Calculations on ordered Ba$_{0.625}$Sr$_{0.375}$ in Pmm2, orthorhombic with r2SCAN yield an rms Fermi velocity ⟨v_F²⟩^(1/2) of 2.93 ×10⁵ m/s, a ρ$_0$ × λ of 122 ×10⁻¹⁶ Ω m², a minimum plasma frequency of 0.65 eV, a highest plasma frequency ω$_p$ in any direction of 1.59 eV, a resistivity scaling figure of merit ρλ for the best axis of 66.7 ×10⁻¹⁶ Ω m² and a ρλ along the worst axis of 311 ×10⁻¹⁶ Ω m².